{"compound": "amorphous InGaZnO4 of low density (5.53 g/cm³)", "system": "O atom (neighbours In at 2.07 Å (which has 6 O), In at 2.10 Å (5 O), In at 2.12 Å (5 O); 2.43 Å from the defect) at an O vacancy (charge +2; the missing O was bonded to 2 In, 1 Ga and 1 Zn; nearest metals Zn at 2.2 Å, In at 2.5 Å, In at 2.6 Å, Ga at 3.0 Å and Ga at 3.3 Å)", "method": "r2SCAN ΔSCF", "remark": "not checked against measurements; a learned potential made the glass; includes a lasting rearrangement of the glass; without the cell's charged background, about 0.2 eV higher per unit of positive charge", "O 1s chemical shift in binding energy, referenced to the average of all O sites in the defect-free film [eV]": -0.92}